Simulation summary

* Ni(CH3N(CH3)CH2CHN(CH3)CH3) adsorbed on Ni/Si-terminated NiSi(010) (axes b < a < c): rev-vdW-DF2 d(Ni_ads–Si_surf), shortest 2.19 Å, d_min(Ni_ads-Ni_surf) 2.46 Å, d(C_ads–Si_surf), shortest 2.03 Å, d_max(C-N) within the adsorbate 1.49 Å, r(C–C) within the adsorbate 1.55 Å, adsorbate Ni–N bond length 2.03 Å
* Ni(cyclo[C(CHCH3)CHCHCHCH]) adsorbed on Si-terminated NiSi2(111): rev-vdW-DF2 (remark: a bond is so stretched that an adsorbate may be little more than its pieces) d(Ni_ads–Si_surf), shortest 2.23 Å, d_min(Ni_ads-Ni_surf) 2.59 Å, d(C_ads–Si_surf), shortest 2.00 Å, max. C-C bond length (adsorbate) 1.53 Å